Computed values

- As6GaIn6N [Cm], neutral indium vacancy (V_In) (site 5 of 6), 42-site supercell: r²SCAN+D4 computed highest occupied to lowest unoccupied eigenvalue gap 0.000 eV